Q: What does rVV10 give for triclinic C₄H₁₆B₅NO₁₁ (P1) (-1.5% equibiaxial strain in (001)) (remark: doubtful: the cell isn't fully relaxed)?
A: The electron effective mass is 0.72 m_0.

Task: estimate the rev-vdW-DF2 result for monoclinic BiBa₂Sb₃O₈ (Cm).
Answer: electron effective mass 2.07 m_0

Task: estimate the HSE06+D3(BJ) result for triclinic C₄H₅N₃O₅ (P1̄) (at 2 GPa) (remark: doubtful).
Answer: electron effective mass 4.20 m_0

Q: What does r2SCAN give for monoclinic NbAlO₄ (+1.5% axial strain along [010] at fixed cross-section) (remark: doubtful)?
A: The electron effective mass is 1.36 m_0.

Q: What does GLLB-SC give for monoclinic PbTl₂Br₄ (C2/m) (-3.6% axial strain along [100] at fixed cross-section)?
A: The electron effective mass is 0.34 m_0.

Task: estimate the LDA result for CaK2Se2 (P-3m1) (+1.6% biaxial strain in the (10-10) plane).
Answer: electron effective mass 0.24 m_0

Task: estimate the PBEsol result for tetragonal TiBa₂O₄ (I4/mmm) (remark: doubtful).
Answer: electron effective mass 0.64 m_0

Task: estimate the r2SCAN result for orthorhombic GeSi₅ (C222) (+3% equibiaxial strain in (001)) (remark: doubtful: the gap is so narrow that the bands may be inverted).
Answer: electron effective mass 0.27 m_0

Q: What does LDA (VWN) give for cubic PbRhTiLi (F4̄3m)?
A: The electron effective mass is 0.98 m_0.

Q: What does EV93 give for orthorhombic Al₄CaBaSe₄Te₄ (C222) (+1.5% axial strain along [010] at fixed cross-section)?
A: The electron effective mass is 0.48 m_0.

Task: estimate the HSE06+D3(BJ) result for HfSHCl (R3m) (remark: doubtful).
Answer: electron effective mass 0.73 m_0

Task: estimate the LDA result for monoclinic Mo₄SSe₃Te₄ (Cm) ([010], [100] shear strain component = +3.6%).
Answer: electron effective mass 0.57 m_0

Q: What does GFN1-xTB (tight binding) give for cubic Cu₄I₃Cl (P4̄3m) (-0.5% equibiaxial strain in (001))?
A: The electron effective mass is 0.22 m_0.

Task: estimate the PBEsol result for triclinic B₅P₂AsSb₂ (P1) (P1 site ordering, fraction of unlike pairs = 56%).
Answer: electron effective mass 0.29 m_0

Task: estimate the rev-vdW-DF2 result for trigonal TiP₂O₆F₂ (P3̄) (remark: doubtful).
Answer: electron effective mass 2.32 m_0

Q: What does PBEsol give for hexagonal In₃ScC₃ (P6₃/mmc)?
A: The electron effective mass is 0.09 m_0.